* InGaZnO4 (R3m) containing 1.4×10²¹ cm⁻³ of Ti_Zn defects (11.1% of Zn sites), crystal with Ga and Zn in separate layers, periodic array of neutral dopants, at the undoped r2SCAN lattice, site symmetry m: DFT (r2SCAN) (remark: not checked against measurements; the cell's shape limits the site symmetry) avg. NN bond length at the Ti atom 2.001 Å, shortest Ti nearest-neighbor distance 1.899 Å, maximum Ti–ligand bond length 2.238 Å, Ti displacement from the substitutional site 0.12 Å, mean nearest-neighbour distance at the substitution site in the pristine host 1.987 Å